First-principles data

bare (0001)-oriented ruthenium surface, surface Ru atom (bonded to 9 Ru, and to Cl and W of the adsorbate; 0.1 Å above the adsorbate-free surface's top heavy atom) beside reacted WOCl4 (split into Cl3OW (on Ru) and Cl (on Ru)), coverage 0.99 per nm²
functional: r²SCAN ΔSCF on r²SCAN+rVV10 geometries
remark: its lab check passed, but had no case like this; other products may be lower
core-level Ru 3d5/2 binding energy (from the Fermi level, calibrated to one measured line): 279.77 eV
core-level Ru 3d5/2 binding-energy shift (relative to the substrate's own line): -0.23 eV
initial-state part of the Ru 3d5/2 shift (relative to the substrate's own line): -0.18 eV
final-state (screening) part of the Ru 3d5/2 shift (relative to the substrate's own line): -0.05 eV

clean RuAl(110) slab, surface Ru atom (bonded to 6 Al and 4 Ru, and to C and O of the adsorbate; 0.1 Å above the adsorbate-free surface's top heavy atom) beside intact adsorbed CF3COOH, coverage 1.00 per nm²
functional: RPBE ΔSCF on r²SCAN+rVV10 geometries
remark: its lab check passed, but had no case like this; its calibration, in a metal, may not carry over
core-level Ru 3d5/2 binding energy (from the Fermi level, calibrated to one measured line): 279.20 eV